Simulation summary

formula; symmetry; system; theory; volume [Å3/atom]
rhombohedral Mg2TiGeO6; R3, rhombohedral; -0.8% [0001] uniaxial strain; PBEsol; 10.0
monoclinic In2GaAl3As6; Cm, monoclinic; -1% (010) biaxial strain; SevenNet-l3i5 (machine-learned potential); 25.3
WRe3S4Te4; R3m; -; PBEsol; 21.2
orthorhombic In2Ga2AlSb5; Imm2, orthorhombic; -3% (001) biaxial strain; SevenNet-l3i5 (machine-learned potential); 31.5